Simulation summary

Crystal, Symmetry, Method, Result
Ba2Ir2As2N, "P-1, no. 2", DFT (r2SCAN), elastic stiffness constant C11 109 GPa; elastic stiffness constant C12 57.0 GPa; elastic stiffness constant C13 62.6 GPa; elastic stiffness constant C22 150 GPa; elastic stiffness constant C23 41.5 GPa; elastic stiffness constant C33 95.8 GPa
CsTlBr3, "R-3, no. 148", r2SCAN+rVV10, hole effective mass mh* in the (001) plane 0.62 mₑ; mh* (∥ c) 0.77 mₑ